We ran r2SCAN meta-GGA on orthorhombic TiLa₂O₅ in Pnma (partner: Pd(001), face: (0 0 1)) and found that its W_adh with Pd(001) (DFT, r²SCAN) is 0.99 J/m^2. When cubic TiC(100) grown on trigonal CaIr₂P₂(10-10) is calculated with r2SCAN+rVV10, the closest atomic contact across the interface is 1.97 angstrom and the interfacial dipole is 1.11 eV. We ran r2SCAN+rVV10 on Fm-3m Ni(100) on Pnma CaH2(100) and found that its closest atomic contact across the interface is 1.63 angstrom and its interfacial dipole is 2.19 eV. We ran r2SCAN+rVV10 with HSE06 band edges on the cubic Cu₃TaS₄(110)/tetragonal CuGaSe₂(110) heterojunction and found that its Ev(film) - Ev(substrate) is -0.275 eV and its Ec(film) - Ec(substrate) is 1.21 eV. We ran r2SCAN+rVV10 with HSE06 band edges on rhombohedral Sr₂NI(0001) contacted by tetragonal TiAlN₂(001) [rock salt (100)] (remark: this method failed a lab check: a barrier's change between two metals on one substrate) and found that its n-type barrier height is 0.549 eV and its p-type barrier height is 2.25 eV. When β-WP₂(010) grown on orthorhombic BaAg₂(011) is calculated with r2SCAN+rVV10, the work of interfacial separation is 1.30 J/m^2, the closest atomic contact across the interface is 2.57 angstrom and the contact potential across the interface is 2.66 eV. We ran r2SCAN meta-GGA on orthorhombic AlLa₃Ge in Fmmm and found that its computed band-gap energy is 0.00 eV. We ran r2SCAN+rVV10 with HSE06 band edges on the Al(111)/NaF(001) interface and found that its n-type barrier height is 2.58 eV.